| Crystal | Symmetry | System | Theory | Remark | Result |
|---|---|---|---|---|---|
| caesium hexafluorohafnate | P-3m1, no. 164 | conduction electrons | r²SCAN + spin-orbit coupling | - | Seebeck coefficient at 300 K and a carrier concentration of 1e+18 cm⁻³ -508 μV/K; Seebeck coefficient at 300 K and a carrier concentration of 1e+19 cm⁻³ -313 μV/K; Seebeck coefficient at 300 K and a carrier concentration of 1e+20 cm⁻³ -146 μV/K; Seebeck coefficient at 300 K and a carrier concentration of 1e+21 cm⁻³ -76 μV/K |
| LuBi2O4I | P4/mmm, no. 123 | - | r²SCAN + spin-orbit coupling | - | S (undoped, 900 K) -354 μV/K |
| monoclinic Ga2S3 | Cc | electrons | r²SCAN + spin-orbit coupling | - | Seebeck coefficient at 600 K and a carrier concentration of 1e+18 cm⁻³ -431 μV/K; Seebeck coefficient at 600 K and a carrier concentration of 1e+19 cm⁻³ -239 μV/K; Seebeck coefficient at 600 K and a carrier concentration of 1e+20 cm⁻³ -96 μV/K; Seebeck coefficient at 600 K and a carrier concentration of 1e+21 cm⁻³ -91 μV/K |
| Cu3POSe3 | Cm, no. 8 | p-type transport | r²SCAN + spin-orbit coupling | The undoped crystal's own electrons and holes change the coefficient by 10 μV/K or more up to 10¹⁸ per cm³ at 600 K and up to 10¹⁹ at 900 K, and the second set's often at heavier doping and lower temperature too. Those values, of which some even have their sign reversed, hang on the gap, and on giving electrons and holes the same relaxation time. r2SCAN usually makes a gap too narrow. HSE06 gives these bands a gap of 1.28 eV | Seebeck coefficient at 900 K and a carrier concentration of 1e+18 cm⁻³ -80 μV/K; Seebeck coefficient at 900 K and a carrier concentration of 1e+19 cm⁻³ 310 μV/K; Seebeck coefficient at 900 K and a carrier concentration of 1e+20 cm⁻³ 235 μV/K; Seebeck coefficient at 900 K and a carrier concentration of 1e+21 cm⁻³ 97 μV/K |
| diantimony triselenide | C2/m, no. 12 | p-type transport | r²SCAN + spin-orbit coupling | The undoped crystal's own electrons and holes change the coefficient by 10 μV/K or more up to 10¹⁸ per cm³ at 600 K and up to 10¹⁹ at 900 K, and the second set's often at heavier doping and lower temperature too. Those values, of which some even have their sign reversed, hang on the gap, and on giving electrons and holes the same relaxation time. r2SCAN usually makes a gap too narrow. HSE06 gives these bands a gap of 0.75 eV | Seebeck coefficient at 300 K and a carrier concentration of 1e+18 cm⁻³ 490 μV/K; Seebeck coefficient at 300 K and a carrier concentration of 1e+19 cm⁻³ 300 μV/K; Seebeck coefficient at 300 K and a carrier concentration of 1e+20 cm⁻³ 152 μV/K; Seebeck coefficient at 300 K and a carrier concentration of 1e+21 cm⁻³ 66 μV/K |
| BaLaCrO4 | I4mm, no. 107 | - | r²SCAN+U and HSE06 | signs depend on the cell's orientation | piezoelectric modulus e15 0.93 C m⁻²; piezoelectric modulus e31 0.18 C m⁻²; piezoelectric modulus e33 0.03 C m⁻² |
| ordered Ge0.5Si0.5O2 | I-4, no. 82 | - | r²SCAN | - | Δa/a (%) per 1% ΔV/V 0.45; percentage change in lattice constant c for a volume change of 1% 0.10 |
| BaZn3V2O8(OH)2 | R-3m | electrons | HSE06 + spin-orbit coupling | - | Seebeck coefficient at 600 K and a carrier concentration of 1e+18 cm⁻³ -766 μV/K; Seebeck coefficient at 600 K and a carrier concentration of 1e+19 cm⁻³ -567 μV/K; Seebeck coefficient at 600 K and a carrier concentration of 1e+20 cm⁻³ -369 μV/K; Seebeck coefficient at 600 K and a carrier concentration of 1e+21 cm⁻³ -170 μV/K |
| cubic perovskite lanthanum gallium oxide | - | conduction electrons | HSE06 + spin-orbit coupling | - | Seebeck coefficient at 900 K and a carrier concentration of 1e+18 cm⁻³ -603 μV/K; Seebeck coefficient at 900 K and a carrier concentration of 1e+19 cm⁻³ -406 μV/K; Seebeck coefficient at 900 K and a carrier concentration of 1e+20 cm⁻³ -215 μV/K; Seebeck coefficient at 900 K and a carrier concentration of 1e+21 cm⁻³ -68 μV/K |
| BaPt | P6_3/mmc, no. 194 | - | r²SCAN | - | EPC constant λ 0.13; relative contribution of the three lowest phonon branches to λ 44 %; SC transition temperature (Tc) 0.00 K; anisotropic superconducting transition temperature 0.00 K; electronic specific heat coefficient γ including electron-phonon enhancement 1.2 mJ/(K² mol of formula units); electronic density of states N(E_F) for both spin directions 0.23 per eV per atom |
| CdInSbS | R3m | - | r²SCAN+rVV10 | without LO-TO splitting | highest phonon wavenumber at q = 0 (without LO–TO splitting) 272 cm⁻¹ |
| Er2Ru2O7 | Fd-3m | at 300 K | r²SCAN | - | upper cut-off frequency enclosing 50% of the integrated spectral thermal conductivity κ(ω) 51 cm⁻¹; upper cut-off frequency enclosing 90% of the integrated spectral thermal conductivity κ(ω) 196 cm⁻¹ |
| erbium(III) selenite | P-1, no. 2 | at 600 K | r²SCAN | - | κ_lat 1.2 W/m-K; lattice thermal conductivity κ_l in the absence of isotopic disorder 1.2 W/m-K; polycrystalline lattice thermal conductivity (100 nm grain size) 1.1 W/m-K; phononic thermal diffusivity 0.46 mm²/s; isochoric heat capacity per unit volume 2.56 MJ/(m³ K); heat-capacity-weighted anharmonic linewidth (% of frequency) 8.0 |
| Ag2ZnSiTe4 | I-4, no. 82 | - | r²SCAN+rVV10 | without LO-TO splitting | highest phonon wavenumber at q = 0 (without LO–TO splitting) 338 cm⁻¹ |
| CaCuSF | P4/nmm, no. 129 | p-type transport | r²SCAN + spin-orbit coupling | - | Seebeck coefficient at 900 K and a carrier concentration of 1e+18 cm⁻³ 768 μV/K; Seebeck coefficient at 900 K and a carrier concentration of 1e+19 cm⁻³ 570 μV/K; Seebeck coefficient at 900 K and a carrier concentration of 1e+20 cm⁻³ 372 μV/K; Seebeck coefficient at 900 K and a carrier concentration of 1e+21 cm⁻³ 175 μV/K |
| full-Heusler YPd2Bi | - | conduction electrons | r²SCAN + spin-orbit coupling | The undoped crystal's own electrons and holes change the coefficient by 10 μV/K or more up to 10²¹ per cm³ at 300 K, up to 10²¹ at 600 K and up to 10²¹ at 900 K, and the second set's often at heavier doping and lower temperature too. Those values, of which some even have their sign reversed, hang on the overlap, and on giving electrons and holes the same relaxation time. HSE06 gives these bands no gap | Seebeck coefficient at 300 K and a carrier concentration of 1e+18 cm⁻³ 4 μV/K; Seebeck coefficient at 300 K and a carrier concentration of 1e+19 cm⁻³ 4 μV/K; Seebeck coefficient at 300 K and a carrier concentration of 1e+20 cm⁻³ 2 μV/K; Seebeck coefficient at 300 K and a carrier concentration of 1e+21 cm⁻³ -10 μV/K |
| 1T'-TaTe2 | C2/m | - | r²SCAN+rVV10 | - | distance between the nearest tantalum and tellurium atoms 2.66 Å |
| Zn3ScAlO6 | R3m, no. 160 | - | r²SCAN | - | largest squared electromechanical coupling factor for thickness-shear vibration 0.7 %; maximum e_31,f of a clamped film 0.28 C m⁻²; highest piezoelectric harvester figure of merit 0.77 GPa |
| ScInS2 | R3m, no. 160 | p-type transport | r²SCAN + spin-orbit coupling | The undoped crystal's own electrons and holes change the coefficient by 10 μV/K or more up to 10¹⁸ per cm³ at 600 K and up to 10¹⁹ at 900 K, and the second set's often at heavier doping and lower temperature too. Those values hang on the gap, and on giving electrons and holes the same relaxation time. r2SCAN usually makes a gap too narrow. HSE06 gives these bands a gap of 0.88 eV | peak τ-scaled power factor σS²/τ at 300 K 3.6 ×10¹⁰ W/(m K² s); peak τ-scaled power factor σS²/τ at 600 K 9.3 ×10¹⁰ W/(m K² s); peak τ-scaled power factor σS²/τ at 900 K 16 ×10¹⁰ W/(m K² s) |
| Ba(OH)2·H2O | Pmc2_1, no. 26 | p-type transport | r²SCAN + spin-orbit coupling | - | Seebeck coefficient at 600 K and a carrier concentration of 1e+18 cm⁻³ 840 μV/K; Seebeck coefficient at 600 K and a carrier concentration of 1e+19 cm⁻³ 642 μV/K; Seebeck coefficient at 600 K and a carrier concentration of 1e+20 cm⁻³ 444 μV/K; Seebeck coefficient at 600 K and a carrier concentration of 1e+21 cm⁻³ 251 μV/K |
| praseodymium oxysulphide | P-3m1, no. 164 | - | r²SCAN | - | distance between the nearest praseodymium and oxygen atoms 2.40 Å; distance between the nearest praseodymium and sulfur atoms 3.02 Å |
| CaScPt2 | P4/mmm, no. 123 | - | r²SCAN | - | room-temperature resistivity 7.2 micro-ohm cm |
| Li2SnSe3 | Cc, no. 9 | - | r²SCAN and r²SCAN+rVV10 | - | low-frequency dielectric constant 8.0 |
| LaPtGa6 | P4/mmm, no. 123 | - | PBEsol + spin-orbit coupling | - | EPC constant λ 0.44; relative contribution of the three lowest phonon branches to λ 26 %; SC transition temperature (Tc) 0.38 K; anisotropic superconducting transition temperature 0.40 K; McMillan T_c 0.47 K; Allen-Dynes superconducting critical temperature 0.47 K |